dissociation step Al(C5H7O2)* → Al* + C5H7O2* (C5H7O2 = acetylacetonate) on Ru(0001), acac: acetylacetonate by rev-vdW-DF2 (remark: this method missed its lab check; DFT didn't follow the whole path) -> activation barrier from the adsorbed reactant 1.19 eV
aqueous half-reaction [Ce(C2H4O2)(OH)(H2O)7]³⁺ + e⁻ ⇌ [Ce(C2H3O2)(H2O)7]²⁺ + H2O, ligand, in any protonation state: acetate by r2SCAN-D4/SMD//B3LYP-D4 with no outer waters and a literature proton hydration energy (remark: the same calculation in ωB97M-V/SMD missed its lab check; the method's mean absolute error on like measurements is 0.26 V; Ce's f orbital was held fixed, which can move it by several kJ/mol) -> standard reduction potential vs SHE 1.38 V
anatase TiO₂ with 1 O replaced by S in a supercell of 8 formula units, stress-free, space group P1, the ideal anatase cell's axes a ≤ b, single domain at 0 K and fixed strain by PBEsol (remark: the same calculation in r2SCAN+rVV10 missed its lab check; functionals give different space groups; the cell is polar, so this may be a frozen ferroelectric's response) -> lowest principal static permittivity 32.4, middle principal static permittivity 46.7, highest principal static permittivity 90.0
periclase (MgO), interstitial Ag by HSE06 (remark: a lower state may be missing; less sure for a partly filled d or f shell; the host's gap may be too narrow; this method missed its lab check) -> transition level above valence band (+2/+1) 0.85 eV, transition level below conduction band (+2/+1) 5.68 eV, transition level above valence band (+1/0) 5.65 eV, transition level below conduction band (+1/0) 0.89 eV, transition level above valence band (0/-1) 6.29 eV, transition level below conduction band (0/-1) 0.25 eV
gaseous YO, name: yttrium monoxide by r2SCAN-D4//ωB97X-D3(BJ) (remark: not checked against measurements) -> vertical ionization energy 6.09 eV, adiabatic ionization energy 6.06 eV, vertical electron affinity 1.05 eV, adiabatic electron affinity 1.09 eV, anion vertical detachment energy 1.11 eV
a-TiO₂ slab with 4.1 surface OH per nm², reaction RuCpEt(CO)2 → Ru(C5H5)Et(CO)* + CO (RuCpEt(CO)2 = dicarbonyl(cyclopentadienyl)(ethyl)ruthenium), lateral cell area 1.46 nm², under 10 Pa of gas by transition-state theory on optB88-vdW//r2SCAN+rVV10 (remark: r2SCAN+rVV10 missed its lab check on sticking probabilities; one patch of a glass that a learned potential made; with estimated vibrations) -> log10 of the rate constant of the reaction from the adsorbed state in s⁻¹ (250 °C) -6.7
neutral Si–N bond hydrolysis in Si(NH₂)₃–NHCH₃ (SiCN cluster model) in water, pure water, 3 explicit water molecules added, via the associative pathway by ωB97M-V/C-PCM//B3LYP-D4 (remark: this method missed its lab check; ωB97M-V's Si-N barriers are far below those from measured etch rates) -> Gibbs energy barrier at 25 °C (largest rise from the reactants or any minimum reached first) 72.7 kJ/mol, log10 of the Eyring rate per bond in s⁻¹ (25 °C, in pure water) 0.1
clean (001) surface of C54-TiSi₂, reaction [C4H9S]* + MoCl5 → Cl* + [C4H9S]MoCl4 at a full inhibitor layer of butanethiol (bound by BuSH → C4H9S* + H*; 5.1 per nm²), less one molecule per cell,, lateral cell area 1.57 nm², under 10 Pa of gas by transition-state theory on optB88-vdW//r2SCAN+rVV10 (remark: not checked against measurements; no saddle was found; the products lie above the transition state; the slab has a lower form; with estimated vibrations) -> log10 of the reaction probability per collision (400 °C) -2.1
isolated neutral Cd–Os diatomic system, unrestricted formalism, lowest electronic state obtained by scalar-relativistic LDA (remark: unlike r2SCAN's) -> net number of unpaired spins (0.8 Å apart) 0.00, net number of unpaired spins (1.4 Å apart) 0.00, net number of unpaired spins (1.6 Å apart) 0.00, net number of unpaired spins (2 Å apart) 2, net number of unpaired spins (2.2 Å apart) 2
Al(Me-amd)(CH₃)₂* → Al(CH₃)₂* + Me-amd* on Al/Ir-terminated IrAl(110), Me-amd: N,N'-dimethylacetamidinate by optB88-vdW//rev-vdW-DF2 (remark: the same calculation in rev-vdW-DF2 missed its lab check) -> activation barrier from the adsorbed reactant 0.17 eV, energy of the transition state relative to the gas-phase reactant -1.83 eV
F occupying the oxygen site in underdense a-InGaZnO₄ (ρ = 5.24 g cm⁻³), charge -1, as a fluoride ion, with two electrons trapped near it, with F bonded to Ga at 1.88 Å, Zn at 2.02 Å, Zn at 2.37 Å by r2SCAN (remark: a learned potential made the glass; in a larger cell the conduction band may take its electrons) -> highest harmonic wavenumber of the defect's atoms, with the host held 465 cm-1, Bader charge of that F -0.80 e
aminated monoclinic HfO2(001), with 3.8 bridging NH2 and 3.8 bridging OH per nm², reaction N-H* + Hf(NMe2)4 → N-Hf(NMe2)3* + HNMe2 (first ligand exchange), periodic surface cell, 1.06 nm² by HSE06-D3(BJ)//r2SCAN+rVV10 (remark: r2SCAN+rVV10 missed its lab check on barriers) -> activation barrier (from the adsorbed state) 0.61 eV, transition-state energy (relative to the separated reactants) -1.06 eV, reverse barrier (from the adsorbed products) 0.71 eV, overall barrier (largest rise from any state to a later one, desorption included) 0.61 eV